Calculated properties

formula; space group; method; result
ScGaO3; C2/m; SevenNet-l3i5 (machine-learned potential); V/N 11 A^3/atom
InAlO3; Pm-3m; r2SCAN meta-GGA; "DOS within ~0.2 eV of EF 0.162 states/eV per atom; arithmetic mean of the Voigt and Reuss shear moduli 103.2 GPa; Hill Young's modulus EH 265.2 GPa; C11 324.9 GPa; C12 146.0 GPa; C44 113.5 GPa"